{"formula": "one H atom on free-standing monolayer 1H-WS2 with one S vacancy in the upper face", "xc": "HSE06-D3(BJ) on r2SCAN+rVV10 geometries", "remark": "r2SCAN+rVV10 missed the one such barrier measured; partly strain, at r2SCAN+rVV10's lattice constant", "barrier to pass through the sheet from where it lands (from above) [eV]": 2.38, "barrier to pass through the sheet from where it lands (from below) [eV]": 0.83, "energy at the translocation transition state referenced to the gas-phase atom [eV]": -0.19, "energy relative to ½ H2 (at the transition state for passing through) [eV]": 2.07}